crystal	symmetry	case	theory	remark	γ_surf [J/m^2]
Rh4Co intermetallic	I4/m	(110) facet, 8.3 Å film	DFT-HSE06	doubtful: it includes the strain energy of another functional's geometry	2.24
Hf2Pd2Au	Cmcm	(001) surface, 9.7 Å film	DFT-PBEsol	-	1.70
Pd2Ag7 intermetallic	P-31m	(0001) facet, 13.9 Å film	DFT-r2SCAN	-	0.93
(001)-oriented Cu2ZrSSeTe surface	C2/m	7.0 Å film	DFT-r2SCAN	-	0.39
MoCr4 intermetallic	I4/m	(100) facet, 9.7 Å film	PET-OMat-S (machine-learned potential)	-	3.12
(001)-oriented TiSiO4 surface	P-42_1m	5.7 Å film	revTPSS	doubtful: it includes the strain energy of another functional's geometry	0.72
TiAlN2 (titanium aluminum nitride)	R-3m	(11-20) facet, 8.7 Å film	MACE-MPA-0 (machine-learned potential)	-	2.21
Ti8In intermetallic	I4/mmm	(100) facet, 4.4 Å film	DFT-r2SCAN	-	2.19